Computed values

At the r²SCAN with spin–orbit coupling level, holes in CdCl2O2Pb2 in C2/m shows a thermopower at 300 K for a doping level of 1e+18 cm⁻³ of 544 μV/K, a thermopower at 300 K for a doping level of 1e+19 cm⁻³ of 348 μV/K, a thermopower at 300 K for a doping level of 1e+20 cm⁻³ of 168 μV/K and a thermopower at 300 K for a doping level of 1e+21 cm⁻³ of 71 μV/K.
According to HSE06 with spin–orbit coupling, electrons in the conduction band of SSiTe in P2_1/c has a thermopower at 300 K for a doping level of 1e+18 cm⁻³ of -585 μV/K, a thermopower at 300 K for a doping level of 1e+19 cm⁻³ of -387 μV/K, a thermopower at 300 K for a doping level of 1e+20 cm⁻³ of -196 μV/K and a thermopower at 300 K for a doping level of 1e+21 cm⁻³ of -45 μV/K.
According to r²SCAN with spin–orbit coupling, electrons in the conduction band of Li4O5U in I4/m (remark: The electrons are so heavy that they may hop rather than move in bands, which the calculation assumes) has a thermopower at 300 K for a doping level of 1e+18 cm⁻³ of -846 μV/K, a thermopower at 300 K for a doping level of 1e+19 cm⁻³ of -648 μV/K, a thermopower at 300 K for a doping level of 1e+20 cm⁻³ of -449 μV/K and a thermopower at 300 K for a doping level of 1e+21 cm⁻³ of -247 μV/K.
At the HSE06 with spin–orbit coupling level, holes in Ba2N3P in P-1 shows a thermopower at 300 K for a doping level of 1e+18 cm⁻³ of 623 μV/K, a thermopower at 300 K for a doping level of 1e+19 cm⁻³ of 426 μV/K, a thermopower at 300 K for a doping level of 1e+20 cm⁻³ of 243 μV/K and a thermopower at 300 K for a doping level of 1e+21 cm⁻³ of 108 μV/K.